Simulation summary

| crystal | symmetry | theory | ρ [g cm⁻³] | cohesive energy [eV atom⁻¹] |
|---|---|---|---|---|
| tetragonal LiMn2CuAs2 | P-4m2, #115 | r2SCAN meta-GGA | 5.37 | 3.40 |